formula; space group; case; method; remark; result
Rb2PoBr6; Fm-3m, No. 225; Sb_Po, 1 out of 4; r²SCAN; -; energy of substitution 0.06 eV
Li3UO4; I4/mmm, No. 139; neutral V_U, supercell of 40 atoms; r²SCAN; -; "net μ_spin per cell 1 μ_B; maximum atom-resolved spin moment 0.364 μ_B"
LaCrO3; R-3c; -; r²SCAN; not the ground state; net spin moment 0.60 Bohr magnetons per atom
Mg2Hf3ZrIn2; Fmmm; -; r2SCAN+SOC; -; calculated E_gap 0.00 eV
InVSe2; P-6m2, No. 187; Zn_In, 1 out of 9; MACE-MPA-0 (machine-learned potential); -; energy of substitution 0.49 eV
scandium(III) selenide; R-3m, No. 166; 2D sheet, layer number N = 1; HSE06+BSE; -; "binding energy Eb of the lowest-energy direct exciton 0.517 eV; first bright exciton energy EX 2.320 eV"
O1-NiO2; P-3m1; -; r2SCAN+D3(BJ); -; "photon energy at which the absorption coefficient reaches 10 μm⁻¹ 1.708 eV; R(589 nm) 47.16 %; refractive index at 589 nm 4.846; optical constant k at λ = 589 nm 1.583; refractive index at 193 nm 0.830; optical constant k at λ = 193 nm 1.548"
TiMnGaC; P63mc; -; PBEsol+DMFT; -; calculated E_gap 0.00 eV
HfCrP; P-62m, No. 189; -; PET-OMat-S (machine-learned potential); -; "shear modulus (VRH average) 127.7 GPa; Young's modulus (Voigt–Reuss–Hill average) 313.2 GPa; C11 350.4 GPa; C12 119.4 GPa; C13 115.0 GPa; C33 317.2 GPa"
CuSnBiTe3; P21/m, No. 11; -; r2SCAN+SOC; doubtful: it includes the strain energy of another functional's geometry; formation energy -0.13 eV atom⁻¹
Al; I4/mmm; Mg substituting for Al, 1 in 36; rVV10; doubtful: it includes the strain energy of another functional's geometry; energy of substitution 0.11 eV
(11-20)-oriented RhNi2Te6 surface; P-31m, No. 162; t_film = 10.1 Å; optPBE-vdW; -; mean density of states in a window of roughly ±0.2 eV centred on EF 0.626 states/eV per atom